Simulation summary

| crystal | space group | functional | n(0) | high-frequency dielectric constant ε_∞ | index of refraction n for 589 nm light | birefringence in the long-wavelength limit | birefringence at 589 nm | photon energy at which the direct absorption coefficient reaches 1 μm⁻¹ [eV] |
|---|---|---|---|---|---|---|---|---|
| trigonal ordered Cd0.25Zn0.75O | P3m1, No. 156 | r2SCAN shifted to the HSE06 gap | 2.08 | 4.33 | 2.28 | 0.066 | 0.276 | 1.71 |